Simulation summary

* Ca2N2H (C2/c): HISS volume per atom 14.7 Å³ per atom
* tetragonal ordered Al0.5In0.5N (P-4m2), +3% uniaxial strain along [100], other dimensions held: SOGGA11 (remark: without LO-TO splitting) maximum zone-center phonon frequency (no LO-TO splitting) 602 1/cm
* rhombohedral Cs3AuC4N4 (R3c): evGW@r²SCAN calculated direct band gap 7.051 eV
* CsMgAgS2 (Cmme), +3% biaxial strain in the (010) plane: DFT-LDA (remark: doubtful: the result may owe much to the strain of another method's geometry) calculated E_gap 2.21 eV